Formula  Symmetry  System  Functional  Calculated E_gap [eV]  experiment
orthorhombic PdFeOTe  Pmmn  spins up-down-up-down  optB86b-vdW  0.0  -
orthorhombic Ca2OS  Pmmn  -  DFT-HSE06  3.5  -
orthorhombic Sc2MnRh3  Cmmm  -  optB88-vdW  0.0  -
tetragonal CuFePb  P4/nmm  on the lattice of CuFeSb  DFT-HSE06  0.0  -
orthorhombic Cr2TaMoC4  Pmm2  -  WC  0.0  -
trigonal Cd3Zn5S6Se2  P3m1  -  DFT-HSE06  1.8  -
kesterite-type Cu2ZnSnS4  -  -  DFT-HSE06  1.5  -
trigonal InBPSb  P3m1  -  DFT-HSE06  0.8  -
monoclinic Ag5SbSe4  C2/m  -  SOGGA  0.0  -
Mn6Te5S  R3  +0.8% uniaxial strain along [11-20]  DFT-HSE06  1.6  -
TaCoGe2  P4/nmm  -  DFT-PBEsol  0.0  -
orthorhombic TaPd3Rh5  Imm2  -  DFT-HSE06  0.0  -
tetragonal Pd2B  I4/mcm  on the lattice of Co2B  DFT-r2SCAN  0.0  -
monoclinic Zr4V4SiGe3  Pm  -  vdW-DF2  0.0  -
tetragonal Ni2AuCuIn8  P422  +2.25% shear strain between [001] and [110]  DFT-HSE06  0.0  -
rock-salt HgTe  Fm-3m  at 1 GPa  DFT-HSE06  0.0  HgTe (F-43m) at ambient pressure: band gap = 0.0 eV (300 K)